First-principles data

We ran r²SCAN on monoclinic ordered Cs0.5Na0.5Ge0.5Si2.5As3 in P21/m and found that its volumetric mass density is 3.48 g cm⁻³, its signed distance to the hull of all other phases (positive above) is 4 meV/atom and its energy of cohesion is 3.60 eV/atom.
We ran r²SCAN on triclinic GdY6ScSi8O28 in P1 and found that its volumetric mass density is 4.18 g cm⁻³, its signed distance to the hull of all other phases (positive above) is 17 meV/atom and its energy of cohesion is 6.87 eV/atom.
When monoclinic Si7C7H9 in Cm is calculated with r²SCAN, the volumetric mass density is 1.89 g cm⁻³, the signed distance to the hull of all other phases (positive above) is 50 meV/atom and the energy of cohesion is 4.85 eV/atom.
When monoclinic Cd2Zn5Cl12 in Cm is calculated with r2SCAN+rVV10, the volumetric mass density is 3.46 g cm⁻³, the signed distance to the hull of all other phases (positive above) is 37 meV/atom and the energy of cohesion is 2.72 eV/atom.
When hcp La (ISPIN = 1) is calculated with r2SCAN+rVV10, the volumetric mass density is 6.26 g cm⁻³, the energy of cohesion is 4.20 eV/atom and the D(EF) is 1.744 per eV per atom. Measurements on La (hexagonal close-packed, P63/mmc) find a density of 6.17 g/cm³ (293 K). Measurements on La (hexagonal, P63/mmc) find a cohesive energy of 4.47 eV per atom.
We ran r2SCAN+rVV10 on cubic PbLu2S4 in Fd-3m and found that its volumetric mass density is 6.11 g cm⁻³, its signed distance to the hull of all other phases (positive above) is 73 meV/atom and its energy of cohesion is 5.30 eV/atom. Measurements on PbLu2S4 (phase not stated) find a density of 6.964 g/cm³ (orthorhombic, X-ray density).
We ran r²SCAN on hexagonal PtGa in P63/mmc and found that its volumetric mass density is 13.04 g cm⁻³, its signed distance to the hull of all other phases (positive above) is -72 meV/atom, its energy of cohesion is 4.97 eV/atom and its D(EF) is 0.23 per eV per atom.
We ran r²SCAN on LiSrAlN2 in P21/c and found that its volumetric mass density is 3.89 g cm⁻³, its signed distance to the hull of all other phases (positive above) is 40 meV/atom and its energy of cohesion is 4.39 eV/atom.
When orthorhombic NaCa2CoN3 in Cmcm is calculated with r²SCAN, the volumetric mass density is 3.24 g cm⁻³, the signed distance to the hull of all other phases (positive above) is 16 meV/atom and the energy of cohesion is 4.08 eV/atom.
When rhombohedral GaVI3 in R3c is calculated with r2SCAN+rVV10, the volumetric mass density is 4.96 g cm⁻³, the signed distance to the hull of all other phases (positive above) is 142 meV/atom and the energy of cohesion is 2.96 eV/atom.
When cubic ordered ZnTe0.125Se0.875 in F-43m is calculated with r²SCAN, the volumetric mass density is 5.33 g cm⁻³, the signed distance to the hull of all other phases (positive above) is 13 meV/atom and the energy of cohesion is 2.79 eV/atom.
We ran r²SCAN on tetragonal TiRh in P4/mmm and found that its volumetric mass density is 8.50 g cm⁻³, its signed distance to the hull of all other phases (positive above) is 24 meV/atom, its energy of cohesion is 5.85 eV/atom and its D(EF) is 1.12 per eV per atom. In experiments on TiRh (phase not stated), the density is 8.31 g/cm³.
We ran r2SCANh on rhombohedral Ga16Al15Ge2As31 in R3m and found that its volumetric mass density is 4.55 g cm⁻³.
When orthorhombic ZrIr in Pnma is calculated with GGA-PBEsol, the volumetric mass density is 13.12 g cm⁻³, the signed distance to the hull of all other phases (positive above) is 6 meV/atom and the D(EF) is 0.56 per eV per atom.
We ran r²SCAN on tetragonal Sr23CdSi8O40 in P4 and found that its volumetric mass density is 4.74 g cm⁻³, its signed distance to the hull of all other phases (positive above) is 18 meV/atom and its energy of cohesion is 5.84 eV/atom.
We ran r2SCAN+rVV10 on TiNi8InGa6 in P4/mmm and found that its volumetric mass density is 8.82 g cm⁻³, its signed distance to the hull of all other phases (positive above) is 60 meV/atom, its energy of cohesion is 4.43 eV/atom and its D(EF) is 0.48 per eV per atom.